Ca-Zn-Ga compound Ca2ZnGa6 (space group C2/m), neutral native gallium interstitial, 36-atom host supercell by DFT (PBEsol) → N(E) within ~0.4 eV of E_F 0.325 states/eV per atom
Au2In2SnBi (space group R3m), neutral Sn-on-Bi antisite, 24-atom cell by DFT (r2SCAN) → N(E) within ~0.4 eV of E_F 0.364 states/eV per atom
lanthanum rhodium zinc phosphide La2Rh3ZnP4 (space group P-4m2), indium-for-zinc substitution, 1 out of 4 by DFT (PBEsol) → N(E) within ~0.4 eV of E_F 0.359 states/eV per atom
Ta-Al compound TaAl2 (space group Pnma), zirconium-for-tantalum substitution, 1 out of 8 by DFT (r2SCAN) → N(E) within ~0.4 eV of E_F 0.356 states/eV per atom
vanadium ruthenium telluride VRuTe3 (space group R-3) by PBEsol+SOC → N(E) within ~0.4 eV of E_F 0.663 states/eV per atom, maximum site-projected spin moment 1.974 μ_B, highest atom-resolved orbital moment m_L in absolute value 0.029 μ_B
Mo-Rh-Co-Ni compound Mo4Rh8CoNi3 (space group Cm) by hybrid DFT (HSE06) → N(E) within ~0.4 eV of E_F 0.477 states/eV per atom, spin polarization P close to the Fermi level 2.81 %, maximum site-projected spin moment 2.217 μ_B
keithconnite (Pd20Te7) by hybrid DFT (HSE06) → N(E) within ~0.4 eV of E_F 0.329 states/eV per atom
Pd6Ge2S (space group P31m), neutral missing germanium atom, 27-atom host supercell by vdW-DF-cx → N(E) within ~0.4 eV of E_F 0.351 states/eV per atom
Mg-Ga compound Mg2Ga (space group P-62m), lead-for-magnesium substitution (13-fold site), 1 out of 18 by HSE03 (remark: doubtful) → N(E) within ~0.4 eV of E_F 0.303 states/eV per atom
Sc6As2PSb3 (space group C2/m) by r2SCAN+SOC → N(E) within ~0.4 eV of E_F 0.184 states/eV per atom, ΔE_mix vs. R-3m Sc2AsSb and R-3m Sc2PSb 1.676 meV atom⁻¹
NbCo4Al (space group F-43m) by MS0 → N(E) within ~0.4 eV of E_F 0.561 states/eV per atom, spin polarization P close to the Fermi level 8.59 %, maximum site-projected spin moment 1.077 μ_B
Hf5CN4 (space group I4/mmm), neutral Hf vacancy (next to 1 C and 5 N), 50-atom cell by r2SCAN+SOC → N(E) within ~0.4 eV of E_F 0.233 states/eV per atom
Ba-Sc-Pd-Sn compound Ba2ScPd4Sn3 (space group P-4m2), neutral scandium-on-tin antisite (5-fold site), 30-atom host supercell by HSEsol → N(E) within ~0.4 eV of E_F 0.489 states/eV per atom
Zr-Ir-Sn compound ZrIrSn (space group P-62c) by rev-vdW-DF2 → N(E) within ~0.4 eV of E_F 0.383 states/eV per atom
Y8As4PSe3 (space group R-3m), neutral phosphorus-on-arsenic antisite (site 1 of 2), 32-atom host supercell by optPBE-vdW → N(E) within ~0.4 eV of E_F 0.303 states/eV per atom
TeSe (space group P212121) by hybrid DFT (HSE06) (remark: doubtful) → N(E) within ~0.4 eV of E_F 0.332 states/eV per atom
Ti3MoSi4 (space group Pmmm) by DFT (r2SCAN) → N(E) within ~0.4 eV of E_F 0.558 states/eV per atom
manganese ruthenium zinc nitride Mn2RuZnN (space group P4/mmm), neutral missing nitrogen atom, 40-atom host supercell by r2SCAN+rVV10 → N(E) within ~0.4 eV of E_F 0.445 states/eV per atom, total spin moment m_s of the cell 0.000 μ_B, maximum site-projected spin moment 3.354 μ_B
tantalum tungsten molybdenum selenide Ta2WMoSe8 (space group P1), neutral missing tantalum atom (site 1 of 2), 24-atom host supercell by hybrid DFT (HSE06) → N(E) within ~0.4 eV of E_F 0.238 states/eV per atom
Zr2Ti3C5 (space group R-3m), neutral C vacancy (site 2 of 3), 40-atom cell by hybrid DFT (HSE06) → N(E) within ~0.4 eV of E_F 0.141 states/eV per atom
Ni3C (space group P6322), Pd substituting for Ni, 1 in 18 by hybrid DFT (HSE06) → N(E) within ~0.4 eV of E_F 0.386 states/eV per atom
nickel zinc mercury germanide Ni8Zn3Hg3Ge2 (space group Amm2) by hybrid DFT (HSE06) → N(E) within ~0.4 eV of E_F 0.354 states/eV per atom
CaNi2SiAs (space group I4mm), Ga substituting for As, 1 in 5 by optB86b-vdW → N(E) within ~0.4 eV of E_F 0.604 states/eV per atom
yttrium gallium antimonide YGa2Sb (space group P4/mmm), germanium-for-antimony substitution, 1 out of 8 by hybrid DFT (HSE06) → N(E) within ~0.4 eV of E_F 0.330 states/eV per atom
AlSbSe4 (space group C2/m), neutral missing selenium atom (next to 2 Al and 1 Sb), 36-atom host supercell by DFT (LDA) → N(E) within ~0.4 eV of E_F 0.430 states/eV per atom
Ti-Nb-Mo-Ga compound TiNbMoGa (space group P4mm), neutral titanium-on-niobium antisite, 32-atom host supercell by hybrid DFT (HSE06) → N(E) within ~0.4 eV of E_F 0.362 states/eV per atom
Zr4C2SbAs (space group P-6m2), neutral zirconium-on-arsenic antisite, 32-atom host supercell by MS0 → N(E) within ~0.4 eV of E_F 0.438 states/eV per atom
Zr-Ga compound Zr3Ga5 (space group Cmcm), titanium-for-zirconium substitution (9-fold site), 1 out of 12 by DFT (r2SCAN) → N(E) within ~0.4 eV of E_F 0.359 states/eV per atom
TiSi2NbC4 (space group P3m1), neutral missing niobium atom, 32-atom host supercell by SOGGA → N(E) within ~0.4 eV of E_F 0.193 states/eV per atom
Ag-In-Sn compound AgInSn2 (space group P4/mmm), lead-for-silver substitution, 1 out of 9 by r2SCAN+SOC → N(E) within ~0.4 eV of E_F 0.397 states/eV per atom
TiTa2AlC2 (space group P63/mmc) by HISS → N(E) within ~0.4 eV of E_F 0.224 states/eV per atom
Ru-Sn-Pb compound Ru2Sn3Pb (space group Fmm2) by BLYP → N(E) within ~0.4 eV of E_F 0.876 states/eV per atom, ΔE_mix vs. I4/mcm RuSn2 and I4/mcm RuPb2 11.09 meV atom⁻¹